Within evGW@r2SCAN, tetragonal SiC (space group P4₂/mnm) is found to have a theoretical energy gap of 3.25 eV. Experimentally, SiC (4H) has a band gap of 3.2 eV (approximate value).
Within MACE-MPA-0 (machine-learned potential), rhombohedral LuCuOS (space group R3̄m) is found to have a lowest zone-centre optic mode frequency (negative when imaginary) of 82.25 cm-1.